Simulation summary

PBE+D3(BJ) gives W3MoTeSe7 in Pm an E_form of -0.44 eV/atom.